Computed values

Calculations on Ac10N9H (P4/m) (rich: N) with r2SCAN+rVV10 yield a surface energy of the lowest termination of the easiest face where N is richest of 0.70 J/m².